Simulation summary

Within HSE, alpha-Ga2O3 (R-3c, No. 167) is found to have a calculated least direct gap of 4.87 eV. Experimentally, it has a smallest direct gap of 5.3 eV (α (corundum)). silver chromium oxide (Ag2CrO4) (Pnma, No. 62) was studied in HSE, where its calculated least direct gap equals 2.49 eV. potassium lanthanum fluoride (KLaF4) (Cm, No. 8) was studied in HSE, where its calculated least direct gap equals 9.29 eV. RbKPb2O3 (R32) was studied in HSE, where its calculated least direct gap equals 2.64 eV, its density equals 5.78 g/cm³ and its energy above competing phases equals 21 meV/atom. Within HSE, tantalum vanadium oxide (TaVO5) (Cmcm, No. 63) is found to have a calculated least direct gap of 3.74 eV and a calculated band gap with spin-orbit coupling of 3.66 eV. Within HSE, ZrBr2Cl2 (Cmmm, No. 65) is found to have a calculated least direct gap of 2.71 eV. Within HSE, TiWB2O8 (I-4) is found to have a calculated least direct gap of 3.47 eV and a calculated band gap with spin-orbit coupling of 3.34 eV. Within r2SCANh, potassium nickel sulfide (K2NiS2) (Immm, No. 71) is found to have a calculated least direct gap of 2.45 eV and a density of 2.96 g/cm³. Within HSE, K2SnI4 (C2/m) is found to have a calculated least direct gap of 2.54 eV. strontium beryllium oxide (SrBe3O4) (P-62c, No. 190) was studied in r2SCAN+rVV10, where its calculated least direct gap equals 4.55 eV. Within r2SCAN+D4, Hg2(OH)F3·H2O (Pm) is found to have a calculated least direct gap of 1.45 eV. Within r2SCAN+rVV10, lithium strontium copper iodide (LiSrCuI4) (Pnma, No. 62) is found to have a calculated least direct gap of 3.04 eV. Within r2SCAN+rVV10, Li2Si2O5 (Ccc2, No. 37) is found to have a calculated least direct gap of 5.98 eV. Within HSE, WTeO6 (R-3, No. 148) is found to have a calculated least direct gap of 3.81 eV and a density of 6.82 g/cm³. Within HSE, gamma-Si3N4 (Fd-3m, No. 227) is found to have a calculated least direct gap of 4.80 eV. Experimentally, Si3N4 (Fd-3m) has a band gap of 5.05 eV (γ, spinel, direct). Within HSE, IrGeAs (Pmn21, No. 31) is found to have a calculated least direct gap of 0.83 eV and a calculated band gap with spin-orbit coupling of 0.32 eV. Within HSE, BaBeGeO4 (Cm, No. 8) is found to have a calculated least direct gap of 5.88 eV. ordered K0.5Li1.5Se (P-3m1, No. 164) was studied in HSE, where its calculated least direct gap equals 3.95 eV. matlockite-type SrClF (P4/nmm) was studied in HSE, where its calculated least direct gap equals 7.36 eV. RaHCl (P4/nmm) was studied in r²SCAN, where its calculated least direct gap equals 4.06 eV. strontium arsenide (Sr3As14) (P21/c, No. 14) was studied in HSE, where its calculated least direct gap equals 1.74 eV. Within HSE, lithium silver telluride (LiAgTe) (F-43m, No. 216) is found to have a calculated least direct gap of 1.64 eV. strontium cadmium oxide (Sr2Cd3O5) (R3m, No. 160) was studied in r²SCAN, where its calculated least direct gap equals 1.12 eV. Within HSE, CuBO2 (Cc) is found to have a calculated least direct gap of 3.31 eV, a density of 3.44 g/cm³ and an energy above competing phases of 110 meV/atom. Within r2SCAN+U, sodium cobalt fluoride (NaCoF3) (Pnma, No. 62) is found to have a calculated least direct gap of 3.91 eV. Within HSE, calcium aluminum phosphide (CaAl2P2) (R-3m, No. 166) is found to have a calculated least direct gap of 2.36 eV. Within HSE06+D3, SrS2 (I4/mcm) is found to have a calculated least direct gap of 2.95 eV, a density of 3.69 g/cm³ and an energy above competing phases of -26 meV/atom. Within LDA, lead cadmium titanium oxide (PbCd5Ti7O20) (P1, No. 1) is found to have a calculated least direct gap of 2.04 eV and a calculated band gap with spin-orbit coupling of 1.86 eV. Within HSE, barium cadmium sulfide (BaCdS2) (Pnma, No. 62) is found to have a calculated least direct gap of 2.78 eV. Within HSE, zinc aluminum molybdenum oxide (Zn4Al4Mo3O16) (P63mc, No. 186) is found to have a calculated least direct gap of 3.08 eV. CsGa(SeO3)2 (R-3m, No. 166) was studied in HSE, where its calculated least direct gap equals 5.54 eV. YSeF (Cmcm, No. 63) was studied in HSE, where its calculated least direct gap equals 2.56 eV.